At the r2SCAN-D4/SMD//B3LYP-D4 with 12 explicit outer waters level, aqueous dissociation ([Cr(H2O)6]^2+ = [Cr(OH)(H2O)4]^+ + H2O + H^+) (remark: the same calculation in ωB97M-V/SMD missed its lab check; the method's mean absolute error on like measurements is 2.6 log units) shows a pKa (25 °C) of 2.6. At the rev-vdW-DF2//r2SCAN+rVV10 level, the reaction 1/2 Cl2(g) → Cl(surface) on initially bare InP(110), after adsorbing 1.4 Cl per nm² (1.47 nm² cell) (remark: r2SCAN+rVV10 missed its lab check on metals) shows an integral reaction energy at this coverage, averaged from zero coverage of -1.56 eV.